Calculated properties

Sc2NiGe6 in Cmmm, (150) surface, no spin by r²SCAN => WF 4.1 eV
NiAlSi in R-3m by r²SCAN => volume per atom 14 Å3/atom
RbKO in F-43m by r²SCAN => volume per atom 24 Å3/atom
RbScO2 in P63/mmc by r2SCAN+rVV10 => density ρ 4.67 g/cm^3, energy relative to competing phases -48 meV atom⁻¹, cohesive energy per atom 5.69 eV/atom
ThB2C in R-3m, (11-23) face by r²SCAN => surface energy σ 1.8 J/m^2
Pt4CuAl in P2/m by r²SCAN => shear elastic modulus 75 GPa, Young's modulus (Y) 202 GPa
Al4CO4 in Cmc21 by r²SCAN => density ρ 2.74 g/cm^3, energy relative to competing phases 37 meV atom⁻¹, cohesive energy per atom 6.18 eV/atom
AuVO4 in C2/c by r2SCAN+U => magnetization M 0.0 μB per atom